Calculated properties

Compound; Symmetry; Case; Functional; Result
lead cadmium tin selenide PbCdSn2Se4; Cccm, no. 66; -; PET-MAD-S 1.6 (machine-learned potential); E_form -0.52 eV per atom
Pd8TeSe; C2, no. 5; (001)-plane biaxial strain: +2%; LDA; DOS near E_F (about ±0.2 eV) 0.679 states/eV per atom
Nb6CuAsP; P-6, no. 174; -; LDA; DOS near E_F (about ±0.2 eV) 0.902 states/eV per atom
KAlSeS; P-1, no. 2; P-1 configuration, 43% heteroatomic pairs; PBEsol; electron band mass 0.29 mₑ
Ge7Si; P-4m2, no. 115; uniaxial strain ε = +2% along [100]; LDA; mean atomic volume 22.5 A^3/atom
intermetallic Ca3Y; Cmmm, no. 65; external pressure of 8 GPa; PET-MAD-S 1.6 (machine-learned potential); mean atomic volume 30.2 A^3/atom
lutetium indium nitride Lu6In2N; Fm-3m, no. 225; -; vdW-DF-cx; E_form -0.71 eV per atom
Cs2CdClI3; Immm, no. 71; -; PET-OMat-S (machine-learned potential); "polycrystalline shear modulus in the Voigt-Reuss-Hill approximation 6.28 GPa; polycrystalline Young's modulus (Hill) 15.97 GPa; Poisson's ratio (Hill) 0.272; longitudinal sound velocity v_l (polycrystalline) 2.207 km s⁻¹; transverse wave speed c_T in a polycrystalline solid 1.236 km s⁻¹; Debye temperature from elastic wave velocities 114.4 K"
Al2SbAs; R-3m, no. 166; -; PBEsol; E_form -0.03 eV per atom
rubidium chromium selenide RbCrSe2; C2/c, no. 15; -; TASK; largest atomic spin magnetic moment 3.079 Bohr magnetons
dimagnesium germanide (Mg2Ge); Pnma, no. 62; -; PBEsol; mean atomic volume 19.9 A^3/atom
intermetallic CoCuIn; I4mm, no. 107; external pressure of 12 GPa; WC; mean atomic volume 13.0 A^3/atom
niobium molybdenum silicide NbMoSi; Pnma, no. 62; -; r²SCAN; mean atomic volume 15.5 A^3/atom
Cs2RbNbOF5; I4mm, no. 107; -; PBEsol+DMFT; "largest long-lived d-shell local moment in the paramagnetic state 0.979 Bohr magnetons; instantaneous d-shell moment (maximum over sites) 1.468 Bohr magnetons"
iron gallium oxide Fe2Ga2O5; P-3m1, no. 164; non-spin-polarized; r2SCAN+rVV10; calculated energy band gap 0.00 eV
Ni2In3Bi; Fmm2; on the lattice of Ag2In3Bi; WC; calculated energy band gap 0.00 eV